Relaxed structures from a DFT study of these cases:
- tetraisopropoxohafnium adsorbed on a full inhibitor layer of aniline (bound by aniline + OH* → C6H6N* + H2O; 4.2 per nm²) on amorphous HfO2 with 6.7 OH per nm²
- the reaction [C6H6N]* + Hf(OiPr)4 → OiPr* + [C6H6N]Hf(OiPr)3 (Hf(OiPr)4 = tetraisopropoxohafnium) at a full inhibitor layer of aniline (bound by aniline + OH* → C6H6N* + H2O; 4.2 per nm²) on amorphous HfO2 with 6.7 OH per nm²
- the reaction O-H* + Hf(OiPr)4 → O-Hf(OiPr)3* + iPrOH (Hf(OiPr)4 = tetraisopropoxohafnium) at a full inhibitor layer of aniline (bound by aniline + OH* → C6H6N* + H2O; 4.2 per nm²) on amorphous HfO2 with 6.7 OH per nm²
- tetraisopropoxohafnium adsorbed on a full inhibitor layer of aniline (bound by aniline + OH* → C6H6N* + H2O; 4.2 per nm²), less one molecule per cell, on amorphous HfO2 with 6.7 OH per nm²
- the reaction [C6H6N]* + Hf(OiPr)4 → OiPr* + [C6H6N]Hf(OiPr)3 (Hf(OiPr)4 = tetraisopropoxohafnium) at a full inhibitor layer of aniline (bound by aniline + OH* → C6H6N* + H2O; 4.2 per nm²), less one molecule per cell, on amorphous HfO2 with 6.7 OH per nm²
- the reaction O-H* + Hf(OiPr)4 → O-Hf(OiPr)3* + iPrOH (Hf(OiPr)4 = tetraisopropoxohafnium) at a full inhibitor layer of aniline (bound by aniline + OH* → C6H6N* + H2O; 4.2 per nm²), less one molecule per cell, on amorphous HfO2 with 6.7 OH per nm²

They can include metastable forms and reference structures, such as a clean host or a free molecule. Learned potentials proposed many of the starting structures, and made any amorphous part.

A slab (C36H62Hf29N4O63), relaxed in r2SCAN+rVV10 with the first 49 atoms held:
194
Lattice="11.0452 0 0 -0.3012 10.8186 0 0 0 35" pbc="T T F"
H 3.936 6.808 6
O 4.147 7.473 6.655
H 0.503 1.544 7.021
H 2.618 3.776 7.005
O 1.034 0.885 7.479
O 1.971 3.436 7.627
H 6.892 8.544 7.691
O 1.544 9.102 7.869
O 9.528 8.735 8.066
Hf 3.057 7.979 8.209
H 4.377 10.627 8.22
O 2.018 6.307 8.3
O 4.565 9.685 8.311
O 6.901 8.257 8.61
Hf -0.088 9.996 8.559
O 10.165 4.413 8.75
Hf 2.333 1.742 8.914
O 4.261 1.958 8.916
Hf 1.026 4.792 8.981
H 6.879 6.044 8.958
O 9.872 0.572 9.287
O 6.962 5.309 9.578
O 7.571 2.533 9.751
Hf 8.725 8.243 9.782
O 1.72 0.124 9.932
Hf 5.617 9.168 10.042
O 1.548 3.061 10.13
Hf 8.717 4.309 10.109
O 3.958 7.954 10.117
Hf 5.618 2.347 10.356
O 9.403 6.454 10.389
O 10.53 9.066 10.431
O 5.564 0.263 10.567
Hf 8.797 1.012 10.78
O 7.66 9.826 10.836
O 0.983 5.385 10.872
O 5.046 4.194 10.951
O 6.887 7.56 10.973
O 9.74 2.813 11.216
Hf 6.206 5.764 11.69
O 1.466 8.172 11.661
Hf 0.733 10.249 11.7
Hf -0.152 6.857 11.828
Hf 0.517 3.438 11.92
O 7.726 4.499 11.956
O 4.279 2.079 12.061
O 6.846 1.814 12.203
Hf 3.387 7.977 12.179
O 5.192 9.052 12.168
O 9.967 0.188 12.262
O 1.001 1.494 12.353
O 4.178 6.127 12.354
Hf 5.156 0.297 12.647
O 10.284 5.037 12.592
O 2.789 10.193 12.553
Hf 4.043 3.952 12.818
O 9.397 8.109 12.802
Hf 7.372 8.688 12.762
O 2.069 4.029 13.147
O 6.749 6.885 13.478
O 6.702 10.459 13.511
Hf 7.48 3.155 13.566
O 5.808 4.337 13.613
O 0.437 9.91 13.729
O 0.388 6.87 13.906
Hf 10.779 1.071 13.988
O -0.048 3.156 14.212
O 2.986 8.111 14.241
O 8.852 1.757 14.3
O 4.458 0.042 14.562
Hf 10.246 5.15 14.577
O 3.869 2.812 14.788
O 8.293 4.707 14.819
Hf 10.139 8.616 14.751
Hf 2.23 10.092 14.772
O 6.49 1.908 14.947
O 7.918 8.743 14.895
H 5.714 4.95 14.991
O 1.58 1.224 15.08
Hf 1.875 3.359 15.103
Hf 7.895 0.161 15.174
O 3.184 5.21 15.184
Hf 7.479 6.653 15.388
Hf 1.899 6.83 15.37
O 9.613 10.538 15.371
O 9.495 6.827 15.597
O 0.754 5.04 15.831
Hf 4.847 1.504 15.917
O 5.826 5.389 15.913
O 0.946 8.621 15.867
H 7.595 3.446 16.589
O 6.519 0.168 16.716
N 3.123 10.67 16.851
Hf 4.146 4.909 16.974
O 2.617 3.427 17.12
O 3.079 6.771 17.123
H 3.877 10.009 17.054
H 0.901 0.646 17.268
N 6.95 7.344 17.324
H 9.462 8.21 17.461
H 6.293 10.424 17.507
N 5.198 2.93 17.659
C 7.621 3.31 17.659
H 6.06 7.017 17.686
H 9.719 3.71 17.796
H 2.194 3.046 17.9
H 3.059 7.304 17.928
C 2.861 0.284 18.068
C 1.539 0.749 18.136
C 7.419 8.369 18.112
C 8.762 8.783 18.058
C 6.438 3.02 18.344
C 8.815 3.464 18.348
H 4.506 2.648 18.356
C 9.222 9.838 18.829
H 10.267 10.113 18.761
N 4.516 5.406 18.992
C 6.575 9.052 19.016
H 5.545 8.721 19.122
C 3.645 0.367 19.231
H 4.359 10.801 19.21
C 1.062 1.357 19.294
H 0.038 1.717 19.319
H 5.343 4.873 19.265
H 2.23 6.775 19.482
C 6.491 2.883 19.739
C 8.862 3.336 19.732
C 8.373 10.518 19.697
C 7.051 10.098 19.799
C 4.299 6.363 19.968
C 3.093 7.086 20.064
H 8.624 6.029 20.242
H 9.031 0.539 20.278
H 5.577 2.663 20.285
H 9.787 3.486 20.273
C 3.157 0.962 20.386
C 1.871 1.489 20.42
C 7.692 3.043 20.421
H -0.084 6.797 20.467
H 6.376 10.594 20.489
H 8.637 7.736 20.717
H 6.236 6.106 20.862
C 5.309 6.669 20.901
C 8.893 6.724 21.038
C 2.968 8.149 20.954
H 2.043 8.713 20.973
H 3.794 1.02 21.262
H 1.49 1.974 21.31
C 10.369 6.62 21.377
H 7.717 2.94 21.501
O 10.671 5.311 21.828
C 5.161 7.704 21.806
C 4.003 8.479 21.82
H 10.655 0.475 21.854
H 8.305 6.481 21.928
H 3.316 3.831 22.14
H 10.608 8.654 22.063
C 10.768 7.638 22.433
H 8.256 0.706 22.533
H 5.973 7.926 22.492
H 3.897 9.304 22.514
O 10.324 2.319 22.649
H 0.774 7.526 22.705
C 10.386 0.916 22.825
H 2.817 6.134 23.039
C 3.611 3.514 23.145
C 9.023 0.387 23.24
H 4.688 3.667 23.25
H 3.398 2.448 23.255
Hf 10.748 4.089 23.317
H 10.157 7.498 23.332
H 8.726 10.113 23.269
H 1.387 0.95 23.521
H 7.029 5.356 23.712
C 0.419 0.557 23.835
H 0.203 10.293 23.946
C 3.105 5.805 24.041
O 1.468 4.058 24.075
H 8.761 0.763 24.232
C 2.849 4.318 24.188
H 4.163 6.037 24.175
H 7.839 6.7 24.539
H 7.356 2.981 24.562
O 9.453 4.624 24.633
C 7.336 5.743 24.689
H 0.177 0.986 24.812
H 2.526 6.368 24.776
H 3.163 3.99 25.189
H 6.439 5.913 25.289
C 8.265 4.754 25.375
C 7.612 3.392 25.543
H 8.293 2.699 26.04
H 6.698 3.467 26.136
H 8.533 5.148 26.365

A slab (C36H62Hf29N4O63), relaxed in r2SCAN+rVV10 with the first 49 atoms held:
194
Lattice="11.0452 0 0 -0.3012 10.8186 0 0 0 35" pbc="T T F"
H 3.936 6.808 6
O 4.147 7.473 6.655
H 0.503 1.544 7.021
H 2.618 3.776 7.005
O 1.034 0.885 7.479
O 1.971 3.436 7.627
H 6.892 8.544 7.691
O 1.544 9.102 7.87
O 9.528 8.735 8.066
Hf 3.057 7.979 8.209
H 4.377 10.627 8.22
O 2.018 6.307 8.3
O 4.565 9.685 8.311
O 6.901 8.257 8.61
Hf -0.088 9.996 8.559
O 10.165 4.413 8.75
Hf 2.333 1.742 8.914
O 4.261 1.958 8.916
Hf 1.026 4.792 8.981
H 6.879 6.044 8.958
O 9.872 0.572 9.287
O 6.962 5.309 9.578
O 7.571 2.533 9.751
Hf 8.725 8.243 9.782
O 1.72 0.124 9.932
Hf 5.617 9.168 10.042
O 1.548 3.061 10.13
Hf 8.717 4.309 10.109
O 3.958 7.954 10.117
Hf 5.618 2.347 10.356
O 9.403 6.454 10.389
O 10.53 9.066 10.431
O 5.564 0.263 10.567
Hf 8.797 1.012 10.78
O 7.66 9.826 10.836
O 0.983 5.385 10.872
O 5.046 4.194 10.951
O 6.887 7.56 10.973
O 9.74 2.813 11.216
Hf 6.206 5.764 11.69
O 1.466 8.172 11.661
Hf 0.733 10.249 11.7
Hf -0.152 6.857 11.828
Hf 0.517 3.438 11.92
O 7.726 4.499 11.956
O 4.279 2.079 12.061
O 6.846 1.814 12.203
Hf 3.387 7.977 12.179
O 5.192 9.052 12.168
O 9.967 0.188 12.262
O 1.003 1.494 12.354
O 4.178 6.127 12.353
Hf 5.159 0.298 12.645
O 10.282 5.038 12.59
O 2.788 10.19 12.554
Hf 4.044 3.952 12.818
O 9.397 8.109 12.802
Hf 7.373 8.689 12.761
O 2.07 4.033 13.146
O 6.749 6.886 13.477
O 6.703 10.46 13.51
Hf 7.479 3.156 13.568
O 5.807 4.339 13.615
O 0.436 9.911 13.728
O 0.388 6.869 13.908
Hf 10.779 1.072 13.988
O -0.049 3.156 14.206
O 2.985 8.108 14.247
O 8.852 1.758 14.299
O 4.459 0.038 14.557
Hf 10.244 5.149 14.574
O 3.868 2.812 14.784
O 8.291 4.705 14.824
Hf 10.139 8.617 14.751
Hf 2.229 10.087 14.768
O 7.918 8.744 14.894
O 6.494 1.911 14.951
H 5.709 4.957 14.998
O 1.577 1.227 15.084
Hf 1.874 3.359 15.101
Hf 7.897 0.161 15.173
O 3.184 5.214 15.19
Hf 7.48 6.654 15.386
Hf 1.893 6.825 15.379
O 9.613 10.539 15.37
O 9.494 6.827 15.595
O 0.75 5.037 15.827
Hf 4.847 1.5 15.908
O 5.823 5.395 15.919
O 0.944 8.624 15.867
O 6.52 0.165 16.714
H 7.597 3.523 16.653
N 3.129 10.661 16.84
Hf 4.146 4.901 16.982
H 3.881 9.991 17.015
O 2.604 3.432 17.123
O 3.017 6.731 17.168
H 0.961 0.78 17.289
N 6.968 7.354 17.321
H 9.489 8.222 17.455
H 6.295 10.423 17.507
N 5.183 2.908 17.658
C 7.602 3.333 17.717
H 6.078 7.03 17.688
H 2.226 2.968 17.881
H 9.684 3.788 17.922
H 2.954 7.224 17.996
C 2.878 0.22 18.079
C 7.445 8.376 18.109
C 8.789 8.787 18.059
C 1.59 0.769 18.171
H 4.484 2.625 18.347
C 6.413 2.98 18.362
C 8.778 3.484 18.441
H 10.303 10.089 18.799
C 9.255 9.821 18.856
N 4.566 5.413 18.976
C 6.603 9.059 19.014
H 5.574 8.728 19.107
H 5.44 4.95 19.228
H 4.332 10.523 19.21
C 3.644 0.149 19.252
C 1.131 1.298 19.375
H 0.132 1.721 19.415
H 2.139 6.402 19.602
C 6.445 2.757 19.744
C 8.412 10.485 19.742
C 8.798 3.282 19.817
H 9.766 5.926 19.767
C 7.083 10.083 19.822
C 4.268 6.334 19.972
H 10.7 7.412 19.986
C 2.964 6.83 20.164
H 5.528 2.476 20.257
H 9.084 0.472 20.361
H 9.705 3.436 20.389
C 3.173 0.66 20.451
C 1.922 1.265 20.52
C 7.625 2.906 20.46
C 10.176 6.61 20.511
H 6.408 10.572 20.518
H 6.284 6.411 20.721
H 8.336 7.683 20.718
C 5.276 6.8 20.833
H -0.152 6.068 21.135
C 2.709 7.804 21.125
H 1.697 8.175 21.246
H 3.794 0.586 21.335
C 9.062 7.183 21.372
H 1.561 1.682 21.451
H 7.627 2.725 21.53
H 4.379 3.918 21.745
C 5.009 7.754 21.798
C 3.728 8.282 21.942
H 10.065 9.032 21.874
O 8.391 6.138 22.044
H 10.2 1.826 22.181
H 5.817 8.097 22.436
C 9.583 8.193 22.383
H 3.521 9.033 22.695
H 5.343 1.877 22.803
C 4.598 3.91 22.824
O 5.876 4.459 23.009
H 8.761 8.587 22.985
H 8.048 0.924 23.147
H 10.307 7.719 23.052
H 3.613 2.015 23.188
C 10.57 2.017 23.192
H 0.195 2.878 23.16
H 3.588 5.786 23.159
C 4.593 2.475 23.328
H 2.554 4.362 23.358
Hf 7.656 5.031 23.436
H 0.09 1.141 23.52
C 3.557 4.762 23.53
O 8.748 3.467 23.727
C 9.402 2.292 24.126
C 8.422 1.128 24.155
H 4.832 2.459 24.395
H 8.906 0.223 24.527
H 3.748 4.77 24.607
H 6.69 8.574 24.697
H 7.571 1.359 24.799
H 9.793 2.449 25.143
O 7.604 6.062 25.05
H 5.393 7.472 25.193
C 6.284 8.001 25.535
H 9.032 8.249 25.589
C 7.327 7.018 26.042
H 5.994 8.703 26.32
C 8.615 7.716 26.447
H 9.353 6.989 26.791
H 6.92 6.487 26.914
H 8.433 8.434 27.249

A slab (C24H34Hf28N4O59), relaxed in r2SCAN+rVV10 with the first 49 atoms held:
149
Lattice="11.0452 0 0 -0.3012 10.8186 0 0 0 30" pbc="T T F"
H 3.936 6.808 6
O 4.147 7.473 6.655
H 0.503 1.544 7.021
H 2.618 3.776 7.005
O 1.034 0.885 7.479
O 1.971 3.436 7.627
H 6.892 8.544 7.691
O 1.544 9.102 7.87
O 9.528 8.735 8.066
Hf 3.057 7.979 8.209
H 4.377 10.627 8.22
O 2.018 6.307 8.3
O 4.565 9.685 8.312
O 6.901 8.257 8.61
Hf -0.088 9.996 8.559
O 10.165 4.413 8.75
Hf 2.333 1.742 8.914
O 4.261 1.958 8.916
Hf 1.026 4.792 8.981
H 6.879 6.044 8.958
O 9.872 0.572 9.287
O 6.962 5.309 9.578
O 7.571 2.533 9.751
Hf 8.725 8.243 9.782
O 1.72 0.124 9.932
Hf 5.617 9.168 10.042
O 1.548 3.061 10.13
Hf 8.717 4.309 10.109
O 3.958 7.954 10.117
Hf 5.618 2.347 10.356
O 9.403 6.454 10.389
O 10.53 9.066 10.431
O 5.564 0.263 10.567
Hf 8.797 1.012 10.78
O 7.66 9.826 10.836
O 0.983 5.385 10.872
O 5.046 4.194 10.951
O 6.887 7.56 10.973
O 9.74 2.813 11.216
Hf 6.206 5.764 11.69
O 1.466 8.172 11.661
Hf 0.733 10.249 11.7
Hf -0.152 6.857 11.828
Hf 0.517 3.438 11.92
O 7.726 4.499 11.956
O 4.279 2.079 12.061
O 6.846 1.814 12.203
Hf 3.387 7.977 12.179
O 5.192 9.052 12.168
O 9.966 0.187 12.263
O 1 1.494 12.352
O 4.178 6.126 12.352
Hf 5.156 0.297 12.647
O 10.283 5.037 12.591
O 2.79 10.193 12.554
Hf 4.044 3.952 12.818
O 9.398 8.11 12.802
Hf 7.373 8.689 12.761
O 2.07 4.027 13.145
O 6.75 6.886 13.478
O 6.701 10.459 13.512
Hf 7.481 3.155 13.567
O 5.809 4.337 13.613
O 0.438 9.912 13.729
O 0.386 6.869 13.906
Hf 10.778 1.071 13.987
O -0.049 3.156 14.208
O 2.988 8.112 14.242
O 8.853 1.756 14.299
O 4.461 0.042 14.564
Hf 10.245 5.15 14.576
O 3.873 2.813 14.788
O 8.294 4.707 14.82
Hf 10.141 8.617 14.752
Hf 2.232 10.091 14.772
O 7.92 8.745 14.895
O 6.496 1.91 14.954
H 5.718 4.952 14.985
O 1.581 1.227 15.077
Hf 1.875 3.357 15.099
Hf 7.896 0.16 15.175
O 3.184 5.211 15.176
Hf 7.481 6.659 15.389
Hf 1.898 6.828 15.368
O 9.614 10.539 15.374
O 9.496 6.829 15.6
O 0.754 5.035 15.829
Hf 4.85 1.505 15.918
O 5.828 5.392 15.908
O 0.948 8.623 15.864
H 7.615 3.475 16.618
O 6.525 0.165 16.722
N 3.122 10.677 16.853
Hf 4.151 4.906 16.965
O 2.621 3.422 17.117
O 3.049 6.753 17.132
H 3.87 10.008 17.05
H 0.915 0.708 17.25
N 6.938 7.353 17.316
H 9.455 8.215 17.495
H 6.293 10.416 17.511
N 5.208 2.923 17.66
C 7.625 3.348 17.69
H 6.038 7.032 17.66
H 2.218 3 17.886
H 9.707 3.814 17.86
H 2.973 7.238 17.964
C 2.844 0.253 18.077
C 1.533 0.749 18.138
C 7.405 8.357 18.132
C 8.75 8.767 18.105
H 4.512 2.651 18.357
C 6.438 3.034 18.357
C 8.802 3.545 18.399
C 9.205 9.794 18.916
H 10.253 10.064 18.871
N 4.51 5.417 18.973
C 6.552 9.023 19.04
H 5.521 8.691 19.123
H 4.306 10.671 19.244
C 3.598 0.252 19.262
C 1.035 1.293 19.318
H 0.019 1.673 19.331
H 5.39 4.989 19.261
H 2.013 6.298 19.415
C 6.474 2.897 19.752
C 8.827 3.431 19.785
C 8.349 10.454 19.793
C 7.022 10.045 19.858
C 4.102 6.294 19.966
C 2.768 6.737 20.06
H 5.559 2.651 20.283
H 9.743 3.609 20.336
H 9.01 0.443 20.417
C 3.086 0.775 20.441
C 1.807 1.322 20.475
C 7.656 3.098 20.454
H 6.339 10.528 20.55
H 6.044 6.436 20.879
C 5.013 6.773 20.925
C 2.391 7.671 21.018
H 1.36 8.004 21.054
H 3.696 0.757 21.338
H 1.413 1.746 21.391
H 7.655 3 21.534
C 4.622 7.684 21.892
C 3.313 8.16 21.935
H 5.353 8.039 22.609
H 3.013 8.883 22.683

A slab (C36H62Hf29N4O63), relaxed in r2SCAN+rVV10 with the first 49 atoms held:
194
Lattice="11.0452 0 0 -0.3012 10.8186 0 0 0 35" pbc="T T F"
H 3.936 6.808 6
O 4.147 7.473 6.655
H 0.503 1.544 7.021
H 2.618 3.776 7.005
O 1.034 0.885 7.479
O 1.971 3.436 7.627
H 6.892 8.544 7.691
O 1.544 9.102 7.869
O 9.528 8.735 8.066
Hf 3.057 7.979 8.209
H 4.377 10.627 8.22
O 2.018 6.307 8.3
O 4.565 9.685 8.311
O 6.901 8.257 8.61
Hf -0.088 9.996 8.559
O 10.165 4.413 8.75
Hf 2.333 1.742 8.914
O 4.261 1.958 8.916
Hf 1.026 4.792 8.981
H 6.879 6.044 8.958
O 9.872 0.572 9.287
O 6.962 5.309 9.578
O 7.571 2.533 9.751
Hf 8.725 8.243 9.782
O 1.72 0.124 9.932
Hf 5.617 9.168 10.042
O 1.548 3.061 10.13
Hf 8.717 4.309 10.109
O 3.958 7.954 10.117
Hf 5.618 2.347 10.356
O 9.403 6.454 10.389
O 10.53 9.066 10.431
O 5.564 0.263 10.567
Hf 8.797 1.012 10.78
O 7.66 9.826 10.836
O 0.983 5.385 10.872
O 5.046 4.194 10.951
O 6.887 7.56 10.973
O 9.74 2.813 11.216
Hf 6.206 5.764 11.69
O 1.466 8.172 11.661
Hf 0.733 10.249 11.7
Hf -0.152 6.857 11.828
Hf 0.517 3.438 11.92
O 7.726 4.499 11.956
O 4.279 2.079 12.061
O 6.846 1.814 12.203
Hf 3.387 7.977 12.179
O 5.192 9.052 12.168
O 9.964 0.183 12.25
O 1.01 1.501 12.371
O 4.141 6.13 12.371
O 10.292 5.043 12.61
O 2.785 10.171 12.564
Hf 5.173 0.318 12.662
Hf 4.031 3.95 12.763
O 9.382 8.103 12.763
Hf 7.35 8.701 12.769
O 2.056 4.11 13.197
O 6.724 6.894 13.47
Hf 7.421 3.168 13.606
O 5.787 4.391 13.552
O 6.652 10.463 13.569
O 0.424 9.887 13.726
O 0.376 6.895 13.927
Hf 10.699 1.042 13.973
O 10.955 3.12 14.198
O 8.781 1.718 14.33
O 2.992 8.113 14.292
O 4.356 0.252 14.532
Hf 10.303 5.143 14.581
O 3.84 3.055 14.704
Hf 10.083 8.582 14.706
Hf 2.234 10.124 14.739
O 8.339 4.661 14.815
O 7.928 8.74 14.834
O 6.389 2.009 14.97
O 1.521 1.177 15.082
Hf 1.853 3.195 15.066
Hf 7.85 0.138 15.241
H 5.596 4.862 15.263
O 9.594 10.524 15.336
Hf 7.418 6.56 15.361
Hf 1.875 6.967 15.504
O 9.471 6.793 15.581
O 0.992 4.993 15.7
O 0.908 8.629 15.932
Hf 4.733 1.666 15.99
O 5.809 5.35 16.09
H 7.687 3.075 16.602
O 6.346 0.211 16.66
N 3.121 10.664 16.801
O 2.898 3.038 16.939
O 3.115 6.305 16.88
H 3.914 10.027 16.901
H 9.334 8.771 17.097
N 6.95 7.539 17.153
H 1.005 0.831 17.401
H 6.107 10.556 17.509
H 6.116 7.134 17.572
H 2.441 2.717 17.736
C 7.761 3.054 17.678
H 9.872 3.414 17.683
Hf 4.209 4.865 17.746
N 5.333 2.768 17.843
C 8.609 9.213 17.762
H -0.07 7.308 17.932
C 7.362 8.589 17.923
C 2.896 0.083 18.086
H 10.632 5.578 18.209
C 1.643 0.687 18.266
C 8.985 3.274 18.3
C 6.607 2.874 18.444
H 9.99 10.693 18.414
H 4.692 2.453 18.579
H 6.616 5.421 18.595
C 10.48 6.589 18.593
H 9.411 6.804 18.568
C 9.006 10.271 18.567
N 5.699 5.703 18.935
C 6.534 9.105 18.945
H 1.664 6.097 19.068
H 5.58 8.624 19.114
H 4.332 10.166 19.103
C 3.372 10.648 19.224
O 3.159 4.553 19.325
C 1.239 1.102 19.533
C 8.191 10.74 19.586
H 0.283 1.6 19.656
C 9.09 3.328 19.685
C 6.718 2.899 19.838
C 6.948 10.141 19.768
H 0.471 8.813 19.869
O 1.372 6.266 19.976
C -0.016 6.72 19.992
H 8.812 0.738 20.215
H 10.044 3.521 20.166
C 5.835 6.312 20.156
H 3.81 7.064 20.228
H 5.814 2.81 20.433
C 7.938 3.132 20.446
H 7.923 5.837 20.362
C 3.254 0.225 20.485
C -0.06 8.128 20.535
C 2.046 0.891 20.644
H 9.95 8.466 20.62
H 6.289 10.485 20.559
H 10.51 6.032 20.665
C 7.085 6.363 20.808
C 4.761 7.001 20.75
H 3.89 0.03 21.342
Hf 2.484 4.713 21.261
H 7.984 3.177 21.528
H 0.408 8.166 21.519
H 1.74 1.259 21.611
O 0.799 3.752 21.583
C 4.958 7.753 21.901
C 7.259 7.096 21.968
H 9.889 2.057 22.1
O 3.749 3.52 22.093
H 5.231 2.138 22.272
H 9.418 4.681 22.33
H 4.125 8.319 22.298
H 8.238 7.124 22.436
C 6.198 7.807 22.526
H 6.116 4.435 22.718
O 2.325 6.066 22.655
C 10.554 2.223 22.949
C 4.668 2.845 22.903
C 0.168 3.592 22.853
H 0.246 1.421 22.963
H 10.718 5.683 23.005
C 10.214 4.717 23.078
H 2.161 8.657 23.115
H 6.34 8.4 23.421
H 3.225 1.349 23.499
C 5.647 3.841 23.506
H 0.935 3.655 23.638
H 9.966 2.151 23.867
C 2.618 6.679 23.881
H 3.704 6.846 23.932
C 3.938 2.032 23.964
H 0.828 7.88 23.975
C 1.912 8.026 23.97
H 6.427 3.331 24.077
H 9.754 4.639 24.066
H 5.119 4.528 24.173
H 4.644 1.445 24.555
H 3.389 2.693 24.638
H 2.191 8.553 24.885
H 2.711 4.808 24.953
C 2.225 5.78 25.045
H 1.143 5.628 25.063
H 2.526 6.227 25.995

A slab (C33H54Hf29N4O62), relaxed in r2SCAN+rVV10 with the first 49 atoms held:
182
Lattice="11.0452 0 0 -0.3012 10.8186 0 0 0 35" pbc="T T F"
H 3.936 6.808 6
O 4.147 7.473 6.655
H 0.503 1.544 7.021
H 2.618 3.776 7.005
O 1.034 0.885 7.479
O 1.971 3.436 7.627
H 6.892 8.544 7.691
O 1.544 9.102 7.869
O 9.528 8.735 8.066
Hf 3.057 7.979 8.209
H 4.377 10.627 8.22
O 2.018 6.307 8.3
O 4.565 9.685 8.311
O 6.901 8.257 8.61
Hf -0.088 9.996 8.559
O 10.165 4.413 8.75
Hf 2.333 1.742 8.914
O 4.261 1.958 8.916
Hf 1.026 4.792 8.981
H 6.879 6.044 8.958
O 9.872 0.572 9.287
O 6.962 5.309 9.578
O 7.571 2.533 9.751
Hf 8.725 8.243 9.782
O 1.72 0.124 9.932
Hf 5.617 9.168 10.042
O 1.548 3.061 10.13
Hf 8.717 4.309 10.109
O 3.958 7.954 10.117
Hf 5.618 2.347 10.356
O 9.403 6.454 10.389
O 10.53 9.066 10.431
O 5.564 0.263 10.567
Hf 8.797 1.012 10.78
O 7.66 9.826 10.836
O 0.983 5.385 10.872
O 5.046 4.194 10.951
O 6.887 7.56 10.973
O 9.74 2.813 11.216
Hf 6.206 5.764 11.69
O 1.466 8.172 11.661
Hf 0.733 10.249 11.7
Hf -0.152 6.857 11.828
Hf 0.517 3.438 11.92
O 7.726 4.499 11.956
O 4.279 2.079 12.061
O 6.846 1.814 12.203
Hf 3.387 7.977 12.179
O 5.192 9.052 12.168
O 9.974 0.182 12.245
O 1.013 1.504 12.373
O 4.144 6.131 12.371
O 10.293 5.041 12.61
O 2.785 10.181 12.564
Hf 5.167 0.312 12.657
Hf 4.034 3.948 12.763
O 9.385 8.105 12.773
Hf 7.354 8.693 12.773
O 2.062 4.111 13.196
O 6.727 6.889 13.472
Hf 7.43 3.17 13.6
O 5.79 4.385 13.554
O 6.656 10.46 13.552
O 0.422 9.893 13.732
O 0.378 6.895 13.922
Hf 10.707 1.04 13.974
O -0.081 3.12 14.199
O 8.793 1.723 14.298
O 2.982 8.125 14.276
O 4.374 0.237 14.538
Hf 10.312 5.142 14.583
O 3.852 3.041 14.701
Hf 10.079 8.592 14.728
Hf 2.237 10.127 14.747
O 8.349 4.655 14.815
O 7.93 8.74 14.844
O 6.419 1.996 14.984
O 1.529 1.178 15.082
Hf 1.859 3.199 15.064
Hf 7.848 0.155 15.217
H 5.607 4.849 15.243
Hf 7.432 6.55 15.366
O 9.583 10.533 15.358
Hf 1.87 6.973 15.486
O 9.481 6.788 15.584
O 0.997 4.997 15.699
O 0.918 8.641 15.93
Hf 4.75 1.661 15.983
O 5.83 5.311 16.084
O 6.399 0.191 16.678
H 7.683 3.27 16.677
O 3.222 6.307 16.738
N 3.139 10.688 16.813
O 2.9 3.052 16.924
H 3.929 10.05 16.927
N 6.965 7.491 17.166
H 9.48 8.431 17.299
H 0.992 0.788 17.399
H 6.086 7.147 17.544
H 6.184 10.511 17.512
H 2.431 2.785 17.732
C 7.742 3.14 17.749
Hf 4.218 4.872 17.67
N 5.321 2.772 17.835
H 9.838 3.585 17.842
C 8.763 8.947 17.927
C 7.44 8.483 17.983
C 2.922 0.155 18.094
C 1.645 0.709 18.26
C 8.948 3.332 18.415
H 4.662 2.433 18.544
C 6.581 2.848 18.471
H 6.571 5.405 18.636
H 10.238 10.272 18.701
H 1.909 7.337 18.752
H 0.821 8.727 18.806
C 9.206 9.955 18.771
N 5.643 5.691 18.943
C 6.597 9.082 18.947
H 5.588 8.698 19.046
H 0.179 7.095 19.081
H 4.411 10.385 19.126
O 3.01 4.59 19.193
C 3.424 10.817 19.234
C 1.034 7.758 19.257
C 1.227 1.151 19.512
H 0.247 1.603 19.619
C 8.368 10.527 19.717
C 9.028 3.232 19.799
C 7.057 10.068 19.806
C 6.668 2.724 19.861
H 3.742 7.089 20.12
C 5.738 6.297 20.173
H 9.966 3.407 20.314
H 9.03 0.486 20.375
H 5.761 2.528 20.427
C 3.289 0.415 20.484
C 7.874 2.914 20.512
H 7.812 5.8 20.485
C 2.043 1.013 20.63
H 6.385 10.481 20.552
C 4.642 6.987 20.717
C 1.288 7.888 20.751
C 6.948 6.315 20.895
H 2.135 8.575 20.899
Hf 2.406 4.874 21.035
H -0.119 9.468 21.173
H 3.936 0.281 21.345
O 1.643 6.632 21.29
H 10.24 7.845 21.278
O 0.815 3.799 21.493
C 0.084 8.444 21.49
H 1.706 1.375 21.591
H 7.906 2.829 21.593
C 4.746 7.654 21.932
C 7.047 7.003 22.092
H 10.197 5.709 22.215
O 3.706 4.231 22.299
H 3.878 8.173 22.323
H 9.325 4.188 22.464
H 5.498 2.323 22.622
H 7.997 7.016 22.616
C 5.948 7.671 22.63
H 0.266 8.438 22.567
C 0.406 4.079 22.834
H 5.579 4.803 22.848
C 10.127 4.821 22.844
H 10.71 2.088 23.16
C 4.732 4.241 23.262
H 1.154 4.739 23.318
C 5.171 2.812 23.541
C 0.365 2.785 23.627
H 6.031 8.2 23.571
H 1.354 2.323 23.653
H 9.867 5.131 23.859
H 4.339 2.237 23.958
H 5.997 2.792 24.255
H 3.9 5.943 24.289
C 4.244 4.935 24.523
H 0.044 2.964 24.655
H 3.416 4.373 24.964
H 5.046 5.009 25.262
